When one Y atom on a free-standing pristine NbS2 monolayer with the trigonal prismatic 1H structure (at the transition state for passing through) is calculated with rev-vdW-DF2, the distance of the atom from the monolayer mid-plane is 0.99 Å, the Bader partial charge of yttrium is 1.80 e, the μ_Y (Hirshfeld) is 0.00 Bohr magnetons, the total spin moment M_tot is 0 Bohr magnetons, the minimum Y–S distance is 2.50 Å and the minimum Y–Nb distance is 3.12 Å.

We ran r2SCAN+rVV10 on one W atom on free-standing graphene with a single C vacancy whose 3 rim atoms are replaced by N (at the transition state for passing through) and found that its distance of the atom from the monolayer mid-plane is 0.86 Å, its Bader partial charge of tungsten is 1.65 e, its μ_W (Hirshfeld) is 1.28 Bohr magnetons, its total spin moment M_tot is 1 Bohr magnetons, its minimum W–N distance is 1.86 Å and its minimum W–C distance is 2.23 Å.

When one Sb atom on free-standing pristine monolayer 1T-SnS2 (at its deepest site) is calculated with r2SCAN+rVV10, the distance of the atom from the monolayer mid-plane is 2.52 Å, the Bader partial charge of antimony is 0.94 e, the minimum Sb–S distance is 2.57 Å and the minimum Sb–Sn distance is 2.79 Å.

We ran r2SCAN+rVV10 on Rh adatom on freestanding h-BN (monolayer) with a four-atom pore, made by removing one N and its three neighbours, with all 6 rim atoms replaced by O (at the transition state for passing through) and found that its distance of the atom from the monolayer mid-plane is 0.30 Å, its Bader partial charge of rhodium is 0.12 e, its μ_Rh (Hirshfeld) is 1.04 Bohr magnetons, its total spin moment M_tot is 1 Bohr magnetons, its minimum Rh–O distance is 2.25 Å and its minimum Rh–B distance is 2.61 Å.

When one Y atom on free-standing graphene with a single C vacancy (at the transition state for passing through) is calculated with r2SCAN+rVV10, the distance of the atom from the monolayer mid-plane is 0.13 Å, the Bader partial charge of yttrium is 1.99 e, the minimum Y–C distance is 2.24 Å and the energy cost of deforming the sheet is 8.21 eV.

When single Al atom on freestanding pristine monolayer ZrS2 in the 1T phase (at the transition state for passing through) is calculated with r2SCAN+rVV10, the distance of the atom from the monolayer mid-plane is 0.09 Å, the Bader partial charge of aluminum is 2.21 e, the minimum Al–S distance is 2.14 Å, the minimum Al–Zr distance is 2.56 Å and the energy cost of deforming the sheet is 4.97 eV.

We ran r2SCAN+rVV10 on single Fe atom on S-deficient freestanding monolayer 1T-TiS2, with a closest pair of S atoms removed from the top and bottom surfaces (where it lands) (remark: this method missed its lab check) and found that its distance of the atom from the monolayer mid-plane is 2.03 Å.

We ran r2SCAN+rVV10 on one Mn atom adsorbed on 4% biaxially tensile-strained free-standing pristine graphene (at the transition state for passing through) and found that its distance of the atom from the monolayer mid-plane is 0.00 Å, its Bader partial charge of manganese is 1.13 e, its μ_Mn (Hirshfeld) is 2.54 Bohr magnetons, its total spin moment M_tot is 3 Bohr magnetons, its minimum Mn–C distance is 1.86 Å and its energy cost of deforming the sheet is 10.00 eV.